DFT results

Hf<sub>2</sub>Ti<sub>3</sub>C<sub>5</sub> (space group R-3m), W<sub>Ti</sub> center (site 2 of 2), 11.1% W; GGA-PBE; electronic density of states near the Fermi level (within about 0.4 eV) 0.211 states/eV per atom
Fe<sub>3</sub>Co<sub>4</sub>Ni<sub>5</sub> (space group Pmmm), Ga<sub>Ni</sub> center (site 3 of 3), 20% Ga; r²SCAN; electronic density of states near the Fermi level (within about 0.4 eV) 0.663 states/eV per atom; spin polarization near E<sub>F</sub> -58.98 %; net spin magnetisation per cell 18.04 μB; largest local spin magnetic moment μ<sub>spin</sub> 3.027 μB
Fe<sub>3</sub>NiSbAs<sub>7</sub> (space group Pm); AM05; electronic density of states near the Fermi level (within about 0.4 eV) 0.419 states/eV per atom; spin polarization near E<sub>F</sub> 9.73 %; largest local spin magnetic moment μ<sub>spin</sub> 0.544 μB
WTaSe<sub>4</sub> (space group P-6m2), Se<sub>Ta</sub><sup>0</sup> center, 24-atom cell; rev-vdW-DF2; electronic density of states near the Fermi level (within about 0.4 eV) 0.223 states/eV per atom
Ni<sub>3</sub>Fe (space group Cmmm), Cu<sub>Ni</sub> center (next to 2 Fe and 10 Ni), 16.7% Cu; DFT-LDA; electronic density of states near the Fermi level (within about 0.4 eV) 1.117 states/eV per atom; spin polarization near E<sub>F</sub> -47.31 %; net spin magnetisation per cell 7.893 μB; largest local spin magnetic moment μ<sub>spin</sub> 2.557 μB
Pt<sub>6</sub>GaSn (space group P4/mmm), v<sub>Pt</sub><sup>0</sup> center (next to 8 Pt and 4 Sn), 32-atom cell; GGA-PBE; electronic density of states near the Fermi level (within about 0.4 eV) 0.485 states/eV per atom
Hf<sub>3</sub>SnSe<sub>8</sub> (space group P-3m1), v<sub>Se</sub><sup>0</sup> center (next to 3 Hf), 36-atom cell; PBE+D3(BJ); electronic density of states near the Fermi level (within about 0.4 eV) 0.141 states/eV per atom
tantalum disulfide (TaS<sub>2</sub>), S<sub>Ta</sub><sup>0</sup> center in a sheet, 36-atom cell; WC; electronic density of states near the Fermi level (within about 0.4 eV) 0.496 states/eV per atom
SnSi4C3Ge2 (space group P3m1); WC; electronic density of states near the Fermi level (within about 0.4 eV) 0.130 states/eV per atom
divanadium hydride (V<sub>2</sub>H) (space group I4<sub>1</sub>/amd), Ni<sub>V</sub> center, 12.5% Ni; GGA-PBEsol; electronic density of states near the Fermi level (within about 0.4 eV) 0.687 states/eV per atom
Li<sub>3</sub>Al<sub>2</sub> (space group R-3m), Si<sub>Al</sub> center, 1 in 14; GGA-PBE; electronic density of states near the Fermi level (within about 0.4 eV) 0.177 states/eV per atom
Zr<sub>4</sub>NbN<sub>5</sub> (space group C2/m); WC; electronic density of states near the Fermi level (within about 0.4 eV) 0.335 states/eV per atom
InAlAsSb (space group R3m), v<sub>As</sub><sup>0</sup> center, 28-atom cell; AM05; electronic density of states near the Fermi level (within about 0.4 eV) 0.390 states/eV per atom
C15 TiCo2 (space group Fd-3m), Mo substituting for Ti, 1 in 8; WC; electronic density of states near the Fermi level (within about 0.4 eV) 1.428 states/eV per atom; largest local spin magnetic moment μ<sub>spin</sub> 0.003 μB
HfTiVN<sub>3</sub> (space group P3m1), Va<sub>Hf</sub><sup>0</sup> center, 24-atom cell; GGA-PBEsol; electronic density of states near the Fermi level (within about 0.4 eV) 0.390 states/eV per atom
TiWSi<sub>4</sub> (space group F222), Zr<sub>Ti</sub> center, 1 in 6; GGA-PBEsol; electronic density of states near the Fermi level (within about 0.4 eV) 0.344 states/eV per atom
SrAg<sub>2</sub>AlSb (space group I4mm); GGA-PBEsol; electronic density of states near the Fermi level (within about 0.4 eV) 0.284 states/eV per atom
RuIr (space group R-3m), Pt<sub>Ru</sub> center, 1 in 16; r²SCAN; electronic density of states near the Fermi level (within about 0.4 eV) 0.907 states/eV per atom
Fe (space group Fm-3m); GGA-PBE; electronic density of states near the Fermi level (within about 0.4 eV) 1.595 states/eV per atom; spin polarization near E<sub>F</sub> 14.36 %; largest local spin magnetic moment μ<sub>spin</sub> 1.059 μB; vs observed: Fe (γ (fcc), Fm-3m): ordered moment = 0.7 μB (for Fe, approximate, metastable γ-Fe at low temperature)
NbPt<sub>2</sub>Si<sub>3</sub> (space group Pmc2<sub>1</sub>); GGA-PBEsol; electronic density of states near the Fermi level (within about 0.4 eV) 0.301 states/eV per atom
phosphorus (P) (space group Cmce); PBEsol+D3(BJ); electronic density of states near the Fermi level (within about 0.4 eV) 0.089 states/eV per atom
TiMo<sub>3</sub>C<sub>2</sub>N<sub>2</sub> (space group P3m1); r²SCAN; electronic density of states near the Fermi level (within about 0.4 eV) 0.324 states/eV per atom; spin polarization near E<sub>F</sub> -7.14 %; largest local spin magnetic moment μ<sub>spin</sub> 0.407 μB
TaNbAl<sub>6</sub> (space group C2/m), Nb<sub>Al</sub><sup>0</sup> center (next to 8 Al, 3 Nb and 1 Ta), 24-atom cell; MS2; electronic density of states near the Fermi level (within about 0.4 eV) 0.315 states/eV per atom
Sn<sub>2</sub>GeSi (space group R3m), Sb<sub>Sn</sub> center (next to 1 Ge and 3 Si), 6.25% Sb; r²SCAN; electronic density of states near the Fermi level (within about 0.4 eV) 0.178 states/eV per atom
Fe<sub>6</sub>Al<sub>2</sub>C (space group P4/mmm), Co<sub>Fe</sub> center (14-fold site), 1 in 24; GGA-PBEsol; electronic density of states near the Fermi level (within about 0.4 eV) 0.815 states/eV per atom; spin polarization near E<sub>F</sub> -38.48 %; net spin magnetisation per cell 38.03 μB; largest local spin magnetic moment μ<sub>spin</sub> 2.213 μB
In<sub>3</sub>PSb<sub>2</sub> (space group P3m1); SCAN; electronic density of states near the Fermi level (within about 0.4 eV) 0.063 states/eV per atom
WMo (space group Amm2); TPSS; electronic density of states near the Fermi level (within about 0.4 eV) 0.552 states/eV per atom
Nb<sub>2</sub>SnPtS<sub>8</sub>, isolated sheet; RPBE; electronic density of states near the Fermi level (within about 0.4 eV) 0.441 states/eV per atom
BaPd<sub>2</sub>SbBi (space group Pmm2), Au<sub>Pd</sub> center (site 1 of 4), 25% Au; r²SCAN; electronic density of states near the Fermi level (within about 0.4 eV) 0.438 states/eV per atom
Ni<sub>2</sub>Al<sub>5</sub> (space group P6<sub>3</sub>/mmc), Ag<sub>Ni</sub> center (9-fold site), 1 in 8; DFT-LDA; electronic density of states near the Fermi level (within about 0.4 eV) 0.330 states/eV per atom
hafnium ditelluride (HfTe<sub>2</sub>) (space group P-3m1), v<sub>Te</sub><sup>0</sup> center, 27-atom cell; PBE+D3(BJ); electronic density of states near the Fermi level (within about 0.4 eV) 0.370 states/eV per atom
LaY (space group P3m1), K substituting for La (site 1 of 2), 12.5% K; r²SCAN; electronic density of states near the Fermi level (within about 0.4 eV) 1.480 states/eV per atom